DFT results

Crystal	Symmetry	Functional	Result
Cu2InAlSeS3	#1	r2SCAN shifted to the HSE06 gap	long-wavelength index of refraction 2.55; ε_∞ 6.52; RI at 589 nm 2.86; long-wavelength Δn 0.035; Δn(589 nm) 0.051; E_onset (direct absorption, α = 1/μm) 1.96 eV
Si19Te8	#161	r2SCAN shifted to the HSE06 gap	long-wavelength index of refraction 4.27; ε_∞ 18.2; RI at 589 nm 5.96; long-wavelength Δn 0.216; Δn(589 nm) 0.344; E_onset (direct absorption, α = 1/μm) 1.74 eV
Au3VSe4	#215	r2SCAN+rVV10 shifted to the HSE06 gap	long-wavelength index of refraction 3.06; ε_∞ 9.36; RI at 589 nm 4.74; E_onset (direct absorption, α = 1/μm) 1.73 eV; theoretical onset energy in excess of the band gap E_g 0.34 eV; E_onset (direct absorption, α = 10/μm) 2.11 eV
wolframite-type gallium niobate	-	r2SCAN shifted to the HSE06 gap	long-wavelength index of refraction 2.18; ε_∞ 4.76; RI at 589 nm 2.24; long-wavelength Δn 0.122; Δn(589 nm) 0.133; ν_d 29
Cs2LiLaAt6	Fm-3m	r2SCAN+rVV10 shifted to the HSE06 gap	long-wavelength index of refraction 2.06; ε_∞ 4.23; RI at 589 nm 2.16; ν_d 13; E_onset (direct absorption, α = 1/μm) 3.65 eV; theoretical onset energy in excess of the band gap E_g 0.07 eV
K2NaCrH6	#225	r2SCAN shifted to the HSE06 gap	long-wavelength index of refraction 1.69; ε_∞ 2.86; RI at 589 nm 1.72; ν_d 31; E_onset (direct absorption, α = 1/μm) 5.55 eV; theoretical onset energy in excess of the band gap E_g 0.78 eV
distrontium cerate	#55	r2SCAN shifted to the HSE06 gap	long-wavelength index of refraction 1.93; ε_∞ 3.73; RI at 589 nm 1.98; long-wavelength Δn 0.045; Δn(589 nm) 0.053; ν_d 29
RbKOsCl6	#149	r2SCAN+rVV10 shifted to the HSE06 gap	long-wavelength index of refraction 1.76; ε_∞ 3.10; RI at 589 nm 1.82; long-wavelength Δn 0.026; Δn(589 nm) 0.041; E_onset (direct absorption, α = 1/μm) 1.69 eV